Computed values

formula	case	method	remark	vacuum level offset between the modified and unmodified surfaces (modified minus unmodified), referenced to the bulk-like region of the slab [eV]
OH-bearing a-Al$_2$O$_3$ + 0.9 HCl(ads)/nm² in a rearranged geometry	in-plane supercell area: 1.11 nm2	r2SCAN+rVV10	a rebuilt layer, which a real surface needn't reach; one patch of a glass that a learned potential made	0.17
H-terminated Ge(110) (one H per top Ge) with 1.5 O per nm² adsorbed	in-plane supercell area: 1.36 nm2	r2SCAN+rVV10	this method missed its lab check on level shifts	0.27